First-principles data

At the evGW@r²SCAN level, CsGaS2-mC16 in C2/c shows a theoretical band gap of 5.66 eV. According to r²SCAN+SOC, ordered In0.5Al0.5As0.25Sb0.75 in P-4m2 has a volume of 30.5 Å³ per atom. According to DFT-PBEsol, BaYB2O6 in R-3 (remark: without LO-TO splitting) has a highest zone-center phonon of 1234 cm⁻¹. At the vdW-DF3-opt2 level, SrAs in Immm shows a theoretical band gap of 0.00 eV. At the DFT-PBEsol level, Ga4NPSbAs in I-4 (remark: without LO-TO splitting) shows a highest zone-center phonon of 529 cm⁻¹. According to DFT-PBEsol, MgPd2Ag3 in P6/mmm has a lowest optical phonon at the zone centre (negative if imaginary) of -62.69 cm⁻¹. According to vdW-DF, TaVPt6 in Cmmm (+2.4% biaxial strain in the (001) plane, other dimensions held) has a magnetic moment of 0.13 μB per atom. At the hybrid DFT (HSE06) level, Mg5SSe4 in Immm (at 4 GPa) shows a theoretical band gap of 2.81 eV. According to PBEsol on HSE06 bands + spin-orbit coupling, Sc3GaN4 in I4/mmm (at 2.5 GPa) has an electron mobility at 300 K (mean over directions) of 292.3 cm²/(V s), an electron mobility at 300 K (in the basal plane) of 389.4 cm²/(V s), an electron mobility at 300 K (along c) of 98.06 cm²/(V s), a hole mobility at 300 K (mean over directions) of 153.1 cm²/(V s), a hole mobility at 300 K (in the basal plane) of 166.5 cm²/(V s) and a hole mobility at 300 K (along c) of 126.4 cm²/(V s). At the DFT (r2SCAN) level, Hf3NbN4 in P-6m2 shows a phonon-limited resistivity at 300 K of 56.4 μΩ cm. At the r²SCAN+D3(BJ) level, InBiSe2Te in Cm shows a volume of 29.1 Å³ per atom. According to DFT-PBEsol, KPt2Se3 in R-3m has a lowest optical phonon at the zone centre (negative if imaginary) of 51.10 cm⁻¹. At the DFT-PBEsol level, K2MgTe2 in Ibam (remark: without LO-TO splitting) shows a highest zone-center phonon of 289 cm⁻¹. At the PET-OMat-S (machine-learned potential) level, RuSi2Al6 in P-62m shows a lowest optical phonon at the zone centre (negative if imaginary) of 104.9 cm⁻¹. At the hybrid DFT (HSE06) level, BaSrCdB2O6 in Cm shows a highest zone-centre vibration of the computed cell of 1274 cm⁻¹ and an energy of mixing from Ba2CdB2O6 and Sr2CdB2O6 in the C2/m structure of 8.217 meV/atom. At the GW (G0W0@HSE06) level, Na2PbCdCl6 in R3 (under uniaxial strain of +1.5% in the [1-100] direction) shows a theoretical smallest direct gap of 6.117 eV. According to r²SCAN+rVV10, VCu3 in Pm-3m has a volume of 12.4 Å³ per atom. According to PET-OMat-S (machine-learned potential), HfAuCu4 in F-43m (biaxial ε∥ = +2%, (001) plane) has a lowest optical phonon at the zone centre (negative if imaginary) of 87.84 cm⁻¹. According to hybrid DFT (HSE06), chalcopyrite CuGaSe2 (under uniaxial strain of +0.8% in the [100] direction) (remark: without LO-TO splitting) has a highest zone-center phonon of 246 cm⁻¹. Experiment gives unstrained CuGaSe2 (chalcopyrite, I-42d) a highest zone-centre phonon of 273 cm⁻¹ (single crystal, E mode, Raman). According to DFT (r2SCAN), Ti2MoCu in P4/mmm (fixed Ti2MoAl cell) has a density of states within about 0.2 eV of the Fermi level of 0.945 states/eV per atom, a mean Fermi velocity of 3.310 10⁵ m/s, a Drude plasma energy (mean over directions) of 4.471 eV, a Drude plasma energy (in the basal plane) of 4.498 eV, a Drude plasma energy (along c) of 4.418 eV and a resistivity times mean free path, ρλ (mean over directions) of 9.287 10⁻¹⁶ Ω m². At the hybrid DFT (HSE06) level, B4AsP3 in Cm shows a formation energy of -0.37 eV per atom. At the DFT-PBEsol level, YGa3Al2N6 in P-4m2 (remark: without LO-TO splitting) shows a highest zone-center phonon of 750 cm⁻¹. At the MACE-MPA-0 (machine-learned potential) level, Ti2NbAlC2 in P3m1 shows a volume of 13.0 Å³ per atom. At the DFT-PBEsol level, Mo2IrSi3 in P4/mmm (biaxial ε∥ = +1%, (110) plane) shows a volume of 13.5 Å³ per atom.